Calculated properties

Within crystal optics for second-harmonic generation (r²SCAN+rVV10's bands, shifted to HSE06's gap), K2SeS2 in Cmc21 (wavelength: 1550) is found to have a SHG walk-off angle (best PM direction, 1550 nm fundamental) of 11.9 deg, a 1550 nm birefringence of 0.521 and a short-wavelength phase-matching limit of the SHG output of 655 nm.